formula; symmetry; functional; result
CeCuAsH; P-3m1; r²SCAN; "occupied As 4s band center relative to the Fermi level -11.33 eV; As 4p orbital occupancy per atom 3.9; occupied As 4p band center relative to the Fermi level -3.21 eV; H 1s orbital occupancy per atom 1.2; occupied H 1s band center relative to the Fermi level -5.17 eV"
LaScC; Pmmn; r2SCAN+rVV10; occupied C 2p band center relative to the Fermi level -2.11 eV